DFT results

Compound	Symmetry	Case	Method	Remark	Result
In3Ga2Sb5	I-4m2, No. 119	applied [110]–[001] shear of +1.5%	DFT-PBEsol	-	energy relative to the unstrained structure 0.679 meV/atom; shearing stress 0.451 GPa
Fe3B	I-42m, No. 121	ε_biax = -1.2% in the (100) plane	DFT-HSE06	doubtful	energy relative to the unstrained structure 2.070 meV/atom; mean biaxial stress (tension positive) -2.500 GPa
Ge2Bi2Se5	-	2D sheet, in-plane εxx = εyy = -0.5%	DFT-PBEsol	-	energy relative to the unstrained structure 0.521 meV/atom; average in-plane stress (tensile positive) -0.811 N/m
ZrTiSi4	P-1, No. 2	applied [100]–[010] shear of +4.5%	PET-OMAD-S (machine-learned potential)	-	energy relative to the unstrained structure 6.678 meV/atom; shearing stress 3.113 GPa
Mg2SnCdSe4	C2/m, No. 12	ε_biax = +1.5% in the (010) plane	DFT-r2SCAN	-	energy relative to the unstrained structure 3.530 meV/atom; mean biaxial stress (tension positive) 1.689 GPa
Hf3VCo4	P4/mmm, No. 123	+2% biaxial strain parallel to (001), zero out-of-plane strain	SevenNet-l3i5 (machine-learned potential)	-	energy relative to the unstrained structure 13.49 meV/atom; mean biaxial stress (tension positive) 6.908 GPa
ZrTeSe4	C2/m, No. 12	ε_biax = -3% in the (100) plane	PET-OMat-S+D3(BJ) (machine-learned potential)	-	energy relative to the unstrained structure 16.56 meV/atom; mean biaxial stress (tension positive) -3.536 GPa
TiSiC2	P63mc, No. 186	applied [0001]–[11-20] shear of +2.4%	MACE-MPA-0 (machine-learned potential)	-	energy relative to the unstrained structure 1.331 meV/atom; shearing stress 1.546 GPa